Relaxed structures from a DFT study of As on Ga's site at the Ga core of the 30° Shockley partial in GaP (F-43m)

They can include metastable forms and reference structures, such as a clean host or a free molecule. Learned potentials proposed many of the starting structures, and made any amorphous part.

The defect in the perfect supercell (AsGa287P288, charge -1, net moment 1 μB), relaxed in r2SCAN:
576
Lattice="20.0321 -18.8864 0 20.0321 18.8864 0 0 0 15.4207" pbc="T T T"
P 20.032 -16.527 0
Ga 22.257 -15.739 0
P 15.582 -13.373 0
P 22.26 -13.378 0
Ga 17.808 -12.589 0
Ga 24.486 -12.59 -0.001
P 11.13 -10.226 0
P 17.809 -10.229 0
P 24.489 -10.229 0
Ga 13.356 -9.442 0
Ga 20.036 -9.444 -0.001
P 13.356 -7.081 -0.001
P 20.035 -7.084 -0.001
P 26.715 -7.078 0.004
Ga 8.904 -6.293 -0.001
Ga 15.583 -6.296 -0.001
Ga 22.263 -6.298 -0.001
P 8.903 -3.933 -0.001
P 15.582 -3.936 -0.001
P 22.261 -3.937 -0.001
P 28.928 -3.94 0.002
Ga 17.81 -3.152 -0.001
Ga 4.447 -3.148 -0.001
Ga 11.129 -3.147 0
Ga 31.127 -3.095 0.02
P 4.449 -0.788 -0.001
P 11.13 -0.788 0
P 17.81 -0.792 -0.001
P 24.487 -0.788 0
P 31.148 -0.742 0.025
Ga 6.675 0 0
Ga 13.356 -0.001 0
Ga 20.036 -0.003 -0.001
Ga 26.715 0 0
Ga 33.386 0.008 -0.002
P 6.676 2.359 -0.001
P 13.356 2.357 0
P 20.035 2.357 -0.001
P 26.711 2.363 0
P 33.387 2.37 0.002
Ga 8.902 3.147 0
Ga 15.584 3.141 -0.001
Ga 22.261 3.146 -0.001
Ga 28.935 3.156 0
Ga 35.613 3.152 0
P 8.902 5.503 -0.001
P 15.584 5.497 0
P 22.26 5.507 -0.001
P 28.935 5.516 -0.001
Ga 11.127 6.296 -0.001
Ga 17.806 6.293 0
Ga 24.485 6.296 -0.001
Ga 31.162 6.299 0
P 17.806 8.652 -0.001
P 24.485 8.657 -0.001
Ga 13.358 9.383 0.032
Ga 20.03 9.442 -0.001
Ga 26.709 9.447 -0.001
P 20.033 11.803 -0.002
P 26.711 11.807 -0.001
Ga 15.592 12.57 0.028
Ga 17.785 15.73 -0.001
Ga 20.027 18.883 0
P 13.436 11.697 0.172
Ga 18.918 -15.741 1.927
P 18.92 -13.379 1.927
P 25.599 -13.378 1.927
Ga 14.469 -12.588 1.928
Ga 21.146 -12.592 1.927
P 14.469 -10.227 1.928
P 21.147 -10.232 1.927
P 27.826 -10.229 1.925
Ga 10.017 -9.44 1.927
Ga 16.696 -9.443 1.927
Ga 23.375 -9.444 1.926
P 10.018 -7.08 1.926
P 16.695 -7.083 1.927
P 23.368 -7.083 1.93
P 30.039 -7.083 1.921
Ga 12.243 -6.295 1.927
Ga 18.922 -6.299 1.926
Ga 25.597 -6.299 1.924
P 5.563 -3.933 1.926
P 12.243 -3.934 1.927
P 18.922 -3.939 1.926
P 25.595 -3.935 1.929
P 32.265 -3.939 1.919
Ga 21.149 -3.151 1.926
Ga 27.823 -3.151 1.924
Ga 34.492 -3.155 1.921
Ga 7.789 -3.147 1.927
Ga 14.469 -3.149 1.927
P 1.113 -0.787 1.927
P 7.79 -0.787 1.927
P 14.47 -0.79 1.927
P 21.148 -0.79 1.926
P 27.823 -0.784 1.93
P 34.496 -0.789 1.925
Ga 3.337 0 1.927
Ga 10.016 0 1.927
Ga 16.697 -0.006 1.927
Ga 23.375 -0.002 1.926
Ga 30.04 0.033 1.941
Ga 36.721 -0.004 1.925
P 3.339 2.361 1.927
P 10.017 2.358 1.927
P 16.697 2.353 1.927
P 23.373 2.359 1.926
P 30.041 2.388 1.938
P 36.724 2.359 1.927
Ga 5.565 3.149 1.927
Ga 12.243 3.146 1.928
Ga 18.922 3.144 1.927
Ga 25.599 3.148 1.927
Ga 32.273 3.155 1.929
P 12.246 5.503 1.927
P 18.922 5.504 1.927
P 25.598 5.51 1.927
P 32.274 5.516 1.929
Ga 7.794 6.298 1.926
Ga 14.483 6.266 1.944
Ga 21.146 6.294 1.927
Ga 27.822 6.301 1.927
P 14.487 8.613 1.947
P 21.147 8.655 1.926
P 27.823 8.661 1.927
Ga 10.024 9.445 1.924
Ga 16.699 9.438 1.932
Ga 23.371 9.444 1.927
P 16.73 11.798 1.947
P 23.373 11.805 1.926
Ga 18.94 12.586 1.941
Ga 25.596 12.594 1.926
P 18.917 14.949 1.925
Ga 21.139 15.737 1.926
Ga 32.264 -6.31 1.957
Ga 28.937 -6.299 3.85
Ga 31.163 -3.15 3.85
P 20.031 -16.527 3.855
Ga 22.257 -15.739 3.855
P 15.58 -13.378 3.855
P 22.259 -13.379 3.855
Ga 17.806 -12.593 3.855
Ga 24.486 -12.59 3.854
P 11.129 -10.226 3.855
P 17.807 -10.231 3.855
P 24.486 -10.23 3.855
Ga 13.356 -9.442 3.855
Ga 20.034 -9.445 3.855
Ga 26.715 -9.443 3.853
P 13.355 -7.081 3.855
P 20.031 -7.085 3.856
P 26.708 -7.082 3.855
Ga 8.905 -6.293 3.853
Ga 15.582 -6.297 3.854
Ga 22.257 -6.298 3.855
P 8.903 -3.933 3.854
P 15.582 -3.937 3.854
P 22.258 -3.937 3.856
P 28.935 -3.936 3.854
P 35.609 -3.938 3.852
Ga 17.809 -3.154 3.853
Ga 4.45 -3.146 3.855
Ga 11.129 -3.147 3.855
Ga 24.485 -3.15 3.855
P 4.452 -0.786 3.855
P 11.13 -0.788 3.855
P 17.81 -0.795 3.853
P 24.483 -0.787 3.856
P 31.157 -0.784 3.855
P 37.836 -0.789 3.854
Ga 6.677 0.002 3.855
Ga 13.357 -0.003 3.855
Ga 20.035 -0.004 3.854
Ga 26.71 0 3.855
Ga 33.384 -0.003 3.853
P 6.679 2.362 3.855
P 13.358 2.355 3.855
P 20.036 2.356 3.853
P 26.709 2.364 3.856
P 33.385 2.361 3.855
Ga 8.905 3.15 3.855
Ga 15.588 3.13 3.861
Ga 22.261 3.146 3.853
Ga 35.611 3.146 3.854
Ga 28.93 3.163 3.862
P 8.907 5.509 3.854
P 15.593 5.484 3.866
P 22.261 5.506 3.853
P 28.932 5.522 3.859
Ga 11.135 6.296 3.854
Ga 17.812 6.288 3.858
Ga 24.485 6.296 3.854
Ga 31.16 6.3 3.856
P 17.814 8.648 3.858
P 11.134 8.656 3.854
P 24.486 8.657 3.853
Ga 13.363 9.44 3.852
Ga 20.037 9.44 3.857
Ga 26.709 9.449 3.853
P 13.36 11.802 3.87
P 20.051 11.801 3.864
P 26.713 11.809 3.852
Ga 15.586 12.585 3.854
Ga 22.269 12.591 3.859
P 22.258 14.952 3.854
Ga 17.802 15.734 3.853
Ga 20.029 18.884 3.854
Ga 18.918 -15.741 5.782
P 18.92 -13.379 5.782
P 25.599 -13.377 5.782
Ga 14.467 -12.591 5.782
Ga 21.146 -12.592 5.782
P 14.468 -10.23 5.782
P 21.147 -10.232 5.782
P 27.827 -10.229 5.782
Ga 10.016 -9.438 5.782
Ga 16.695 -9.445 5.782
Ga 23.374 -9.444 5.782
P 10.017 -7.079 5.782
P 16.692 -7.084 5.782
P 23.37 -7.083 5.782
P 30.05 -7.08 5.782
Ga 12.243 -6.294 5.782
Ga 18.918 -6.299 5.782
Ga 25.598 -6.297 5.782
Ga 32.282 -6.299 5.783
P 5.565 -3.932 5.782
P 12.242 -3.935 5.782
P 18.92 -3.939 5.782
P 25.597 -3.935 5.782
P 32.27 -3.934 5.782
Ga 14.469 -3.15 5.782
Ga 21.146 -3.151 5.782
Ga 27.826 -3.15 5.782
Ga 34.497 -3.153 5.782
Ga 7.79 -3.145 5.782
P 1.112 -0.788 5.782
P 7.791 -0.785 5.782
P 14.47 -0.792 5.782
P 21.146 -0.79 5.782
P 27.822 -0.787 5.782
P 34.497 -0.789 5.782
Ga 3.337 0 5.782
Ga 10.017 0.001 5.782
Ga 16.7 -0.014 5.782
Ga 23.372 -0.001 5.782
Ga 30.049 0 5.782
Ga 36.722 -0.004 5.782
P 16.703 2.341 5.783
P 3.339 2.361 5.782
P 10.018 2.361 5.782
P 23.371 2.36 5.782
P 30.045 2.365 5.782
P 36.724 2.359 5.782
Ga 5.565 3.149 5.782
Ga 12.246 3.147 5.782
Ga 18.925 3.14 5.782
Ga 25.596 3.15 5.782
Ga 32.272 3.148 5.782
P 12.246 5.506 5.782
P 18.928 5.5 5.783
P 25.596 5.512 5.782
P 32.273 5.511 5.782
Ga 7.795 6.298 5.782
Ga 14.474 6.289 5.783
Ga 21.151 6.292 5.782
Ga 27.818 6.309 5.782
P 14.473 8.649 5.783
P 21.153 8.652 5.782
P 27.821 8.667 5.782
Ga 10.023 9.446 5.782
Ga 16.697 9.439 5.783
Ga 23.375 9.443 5.782
P 16.699 11.801 5.783
P 23.386 11.804 5.782
Ga 18.924 12.587 5.782
Ga 25.605 12.594 5.782
P 18.918 14.95 5.782
Ga 21.142 15.737 5.782
P 20.032 -16.527 7.71
Ga 22.257 -15.739 7.71
P 15.58 -13.378 7.71
P 22.259 -13.379 7.71
Ga 17.806 -12.593 7.71
Ga 24.486 -12.59 7.71
P 11.129 -10.226 7.709
P 17.807 -10.231 7.71
P 24.486 -10.23 7.71
Ga 13.356 -9.442 7.71
Ga 20.034 -9.445 7.71
Ga 26.715 -9.443 7.712
P 13.355 -7.081 7.71
P 20.031 -7.085 7.709
P 26.708 -7.082 7.71
Ga 8.905 -6.293 7.711
Ga 15.582 -6.297 7.71
Ga 22.257 -6.298 7.709
Ga 28.937 -6.299 7.715
P 8.903 -3.933 7.71
P 15.582 -3.937 7.71
P 22.258 -3.937 7.709
P 28.934 -3.936 7.711
P 35.609 -3.938 7.712
Ga 17.809 -3.154 7.711
Ga 4.45 -3.146 7.71
Ga 11.129 -3.147 7.71
Ga 24.485 -3.15 7.71
Ga 31.163 -3.15 7.714
P 4.452 -0.786 7.71
P 11.13 -0.788 7.71
P 17.81 -0.795 7.712
P 24.483 -0.787 7.709
P 31.157 -0.783 7.71
P 37.836 -0.789 7.711
Ga 6.677 0.002 7.71
Ga 13.357 -0.003 7.71
Ga 20.035 -0.004 7.711
Ga 26.71 0 7.71
Ga 33.384 -0.003 7.711
P 6.679 2.362 7.71
P 13.358 2.356 7.71
P 20.036 2.356 7.712
P 26.709 2.364 7.708
P 33.385 2.361 7.71
Ga 8.905 3.15 7.71
Ga 15.588 3.131 7.704
Ga 22.261 3.146 7.711
Ga 35.611 3.146 7.71
Ga 28.93 3.164 7.702
P 8.907 5.509 7.711
P 15.593 5.484 7.699
P 22.261 5.506 7.712
P 28.932 5.522 7.706
Ga 11.135 6.297 7.711
Ga 17.812 6.288 7.707
Ga 24.485 6.296 7.711
Ga 31.16 6.3 7.708
P 17.814 8.648 7.707
P 11.134 8.656 7.711
P 24.486 8.657 7.712
Ga 13.363 9.44 7.713
Ga 20.037 9.44 7.708
Ga 26.709 9.449 7.712
P 13.359 11.803 7.695
P 20.051 11.801 7.702
P 26.713 11.809 7.713
Ga 15.586 12.585 7.711
Ga 22.269 12.591 7.706
P 22.258 14.952 7.71
Ga 17.802 15.734 7.712
Ga 20.029 18.884 7.71
Ga 18.918 -15.741 9.638
P 18.92 -13.379 9.637
P 25.599 -13.378 9.638
Ga 14.469 -12.588 9.637
Ga 21.146 -12.592 9.638
P 14.469 -10.227 9.637
P 21.147 -10.232 9.637
P 27.826 -10.229 9.639
Ga 10.017 -9.44 9.638
Ga 16.696 -9.443 9.637
Ga 23.375 -9.444 9.639
P 10.018 -7.08 9.638
P 16.695 -7.083 9.638
P 23.368 -7.083 9.635
P 30.039 -7.082 9.644
Ga 12.243 -6.295 9.638
Ga 18.922 -6.299 9.638
Ga 25.597 -6.299 9.641
Ga 32.264 -6.309 9.608
P 5.563 -3.933 9.638
P 12.243 -3.934 9.638
P 18.922 -3.939 9.638
P 25.595 -3.935 9.635
P 32.265 -3.938 9.645
Ga 21.149 -3.151 9.638
Ga 27.823 -3.151 9.641
Ga 34.492 -3.155 9.643
Ga 7.789 -3.147 9.638
Ga 14.469 -3.149 9.638
P 1.113 -0.787 9.637
P 7.79 -0.787 9.638
P 14.47 -0.79 9.638
P 21.148 -0.79 9.638
P 27.823 -0.784 9.634
P 34.496 -0.789 9.639
Ga 3.337 0 9.637
Ga 10.016 0 9.637
Ga 16.697 -0.006 9.638
Ga 23.375 -0.002 9.638
Ga 30.04 0.034 9.623
Ga 36.721 -0.004 9.639
P 3.339 2.361 9.637
P 10.017 2.358 9.638
P 16.697 2.353 9.638
P 23.373 2.359 9.638
P 30.041 2.389 9.627
P 36.724 2.36 9.638
Ga 5.565 3.149 9.638
Ga 12.243 3.146 9.637
Ga 18.922 3.144 9.638
Ga 25.599 3.148 9.638
Ga 32.273 3.155 9.635
P 12.246 5.503 9.638
P 18.922 5.504 9.638
P 25.598 5.51 9.638
P 32.274 5.516 9.636
Ga 7.794 6.299 9.639
Ga 14.482 6.267 9.622
Ga 21.146 6.294 9.638
Ga 27.822 6.301 9.637
P 14.487 8.614 9.619
P 21.147 8.655 9.639
P 27.823 8.661 9.638
Ga 10.024 9.446 9.641
Ga 16.699 9.438 9.633
Ga 23.371 9.444 9.638
P 16.73 11.798 9.619
P 23.373 11.805 9.639
Ga 18.94 12.586 9.624
Ga 25.596 12.594 9.639
P 18.917 14.949 9.639
Ga 21.139 15.737 9.638
P 13.436 11.7 11.394
Ga 31.126 -3.093 11.542
P 31.147 -0.741 11.539
Ga 13.358 9.385 11.535
Ga 15.593 12.572 11.537
P 20.032 -16.527 11.565
Ga 22.257 -15.739 11.565
P 15.582 -13.373 11.564
P 22.26 -13.378 11.565
Ga 17.809 -12.589 11.565
Ga 24.486 -12.589 11.566
P 11.13 -10.226 11.565
P 17.809 -10.229 11.565
P 24.489 -10.23 11.565
Ga 13.356 -9.442 11.565
Ga 20.036 -9.444 11.565
Ga 26.718 -9.437 11.572
P 13.356 -7.081 11.565
P 20.035 -7.084 11.566
P 26.715 -7.078 11.561
Ga 8.904 -6.293 11.565
Ga 15.583 -6.296 11.565
Ga 22.263 -6.298 11.566
Ga 28.956 -6.314 11.609
P 8.903 -3.933 11.565
P 15.582 -3.936 11.565
P 22.261 -3.937 11.565
P 28.928 -3.94 11.562
P 35.593 -3.947 11.573
Ga 17.81 -3.152 11.565
Ga 24.489 -3.151 11.566
Ga 4.447 -3.148 11.566
Ga 11.129 -3.147 11.565
P 4.449 -0.788 11.565
P 11.129 -0.788 11.565
P 17.81 -0.792 11.566
P 24.487 -0.788 11.565
P 37.836 -0.79 11.566
Ga 6.675 0 11.565
Ga 13.356 -0.001 11.565
Ga 20.036 -0.003 11.566
Ga 26.715 0 11.565
Ga 33.386 0.008 11.566
P 6.676 2.359 11.565
P 13.357 2.357 11.565
P 20.035 2.357 11.566
P 26.711 2.363 11.565
P 33.387 2.37 11.562
Ga 8.903 3.147 11.565
Ga 15.584 3.141 11.566
Ga 22.261 3.146 11.566
Ga 28.935 3.156 11.565
Ga 35.613 3.152 11.565
P 8.903 5.504 11.566
P 15.584 5.497 11.565
P 22.26 5.507 11.566
P 28.935 5.516 11.565
Ga 11.128 6.296 11.566
Ga 17.807 6.293 11.565
Ga 24.485 6.296 11.565
Ga 31.162 6.299 11.565
P 11.122 8.649 11.571
P 17.806 8.652 11.566
P 24.485 8.657 11.566
Ga 20.03 9.442 11.566
Ga 26.709 9.447 11.565
P 20.033 11.803 11.566
P 26.711 11.807 11.566
Ga 22.255 12.59 11.567
P 22.254 14.951 11.566
Ga 17.785 15.73 11.565
Ga 20.027 18.883 11.565
Ga 18.926 -15.729 13.493
P 18.925 -13.37 13.493
P 25.595 -13.383 13.493
Ga 14.469 -12.589 13.493
Ga 21.15 -12.587 13.493
P 14.469 -10.228 13.493
P 21.15 -10.228 13.493
P 27.831 -10.235 13.493
Ga 10.017 -9.44 13.493
Ga 16.696 -9.443 13.493
Ga 23.378 -9.441 13.493
Ga 30.046 -9.394 13.493
P 10.017 -7.08 13.493
P 16.695 -7.083 13.493
P 23.376 -7.081 13.493
P 30.107 -7.063 13.493
Ga 12.243 -6.294 13.493
Ga 18.922 -6.298 13.493
Ga 25.608 -6.3 13.493
As 32.722 -6.13 13.493
P 5.563 -3.934 13.493
P 12.243 -3.934 13.493
P 18.922 -3.938 13.493
P 25.6 -3.936 13.493
P 32.228 -3.68 13.491
Ga 21.149 -3.151 13.493
Ga 7.788 -3.147 13.493
Ga 14.469 -3.149 13.493
Ga 27.83 -3.148 13.493
Ga 34.484 -3.11 13.492
P 1.108 -0.791 13.493
P 7.79 -0.787 13.493
P 14.47 -0.79 13.493
P 21.149 -0.79 13.493
P 27.825 -0.785 13.493
P 34.52 -0.748 13.492
Ga 3.333 -0.003 13.493
Ga 10.016 0 13.493
Ga 16.697 -0.005 13.493
Ga 23.376 -0.002 13.493
Ga 30.052 0.007 13.493
Ga 36.734 0.024 13.493
P 3.336 2.357 13.493
P 10.017 2.359 13.493
P 16.698 2.353 13.493
P 23.373 2.36 13.493
P 30.047 2.371 13.493
P 36.735 2.38 13.493
Ga 5.561 3.145 13.493
Ga 12.243 3.147 13.493
Ga 18.922 3.145 13.493
Ga 25.599 3.148 13.493
Ga 32.274 3.152 13.493
P 12.243 5.504 13.493
P 18.921 5.505 13.493
P 25.598 5.51 13.493
P 32.275 5.514 13.493
Ga 7.788 6.297 13.493
Ga 14.471 6.29 13.493
Ga 21.145 6.295 13.493
Ga 27.822 6.301 13.493
P 14.464 8.644 13.493
P 21.146 8.655 13.493
P 27.823 8.661 13.493
Ga 16.687 9.441 13.493
Ga 23.37 9.443 13.493
P 16.679 11.8 13.493
P 23.373 11.804 13.493
Ga 18.904 12.582 13.493
Ga 25.596 12.592 13.493
P 18.908 14.946 13.493
Ga 21.133 15.734 13.493
Ga 26.718 -9.437 15.414
Ga 28.956 -6.314 15.377
P 35.593 -3.947 15.412
Ga 24.489 -3.151 15.419
P 37.836 -0.79 15.419
P 11.122 8.649 15.415
Ga 22.255 12.59 15.419
P 22.254 14.951 15.419
